| formula | symmetry | method | formation energy from the elements [eV/atom] |
|---|---|---|---|
| Ca$_5$Ta$_4$O$_{15}$ | P$\bar{3}$c1, No. 165 | r2SCANh | -3.28 |
| Sr$_2$Pb | Pnma, No. 62 | DFT-r2SCAN | -0.72 |
| InGaSeS | P63mc | HSE06+D3 | -0.64 |
| Os$_8$Al$_4$Ge$_3$Si$_6$ | C2/c, No. 15 | DFT-r2SCAN | -0.39 |